Computed values

AlCuNi₂ [Fm3̄m], (110) facet by the study of adsorption in HSE06+D4 (starting from r2SCAN's structures) => ΔE_ads(COOH) at the HSE06-D4 level -1.89 eV, ΔE_ads(HCOO) at the HSE06-D4 level -2.22 eV, HSE06+D4 adsorption energy difference (COOH minus HCOO) 0.33 eV
Au₇Bi₆CoSb₁₀ [R3̄], (011̄2) facet by the study of adsorption in HSE06+D4 (starting from r2SCAN's structures) => ΔE_ads(COOH) at the HSE06-D4 level -1.15 eV, ΔE_ads(HCOO) at the HSE06-D4 level -1.42 eV, HSE06+D4 adsorption energy difference (COOH minus HCOO) 0.27 eV
Ni₉Sn₄Te₈ [P6₃/mmc], (0001) facet by the study of adsorption in HSE06+D4 (starting from r2SCAN's structures) => ΔE_ads(COOH) at the HSE06-D4 level -1.00 eV, ΔE_ads(HCOO) at the HSE06-D4 level -1.20 eV, HSE06+D4 adsorption energy difference (COOH minus HCOO) 0.20 eV
Co2BeAl [Fm-3m], (110) surface by the study of adsorption in HSE06+D4 (starting from r2SCAN's structures) => ΔE_ads(COOH) at the HSE06-D4 level -2.39 eV, ΔE_ads(HCOO) at the HSE06-D4 level -2.59 eV, HSE06+D4 adsorption energy difference (COOH minus HCOO) 0.20 eV